DFT results

Crystal, Case, Theory, Remark, Area-normalised count of contacts from film hafnium to electrode tantalum [per nm²], Shortest distance from a film hafnium atom to an electrode tantalum atom [angstrom], Average Hf(film)–Ta(electrode) bond length [angstrom]
ferroelectric o-phase (Pca21) Hf0.5Zr0.5O2 (001) layer between two grounded Ta-terminated TaN (111) contacts, "8 cation planes thick, ordered alloy, rock-salt TaN strained to fit the film, abrupt single-domain model, polarization counted from cubic fluorite, with 1/2 O removed and 1/2 N added for each outermost cation at its top interface, polarized toward the top interface, at the interface that the polarization points away from", r²SCAN+rVV10, not checked against measurements; an electrode reconstructed, 13.9, 2.93, 3.52